First-principles data

formula, space group, case, theory, isotropic ¹¹B hyperfine coupling a [MHz], axial ¹¹B hyperfine coupling b (A∥ = a + 2b) [MHz], quadrupole coupling eQVzz/h of ¹¹B [MHz], net spin on the atom (in its Voronoi cell) [electrons]
BN (boron nitride), #216, "C atom occupying a B lattice site paired with a Mg atom occupying a B lattice site (C_B–Mg_B), charge +1, spin 1/2, about Cs symmetry, nucleus: B with 4 N at 1.52 to 1.57 Å, 1.52 Å from the atom with the most spin", PBEsol on HSE06 geometries, -8.03, 0.70, 0.25, 0.001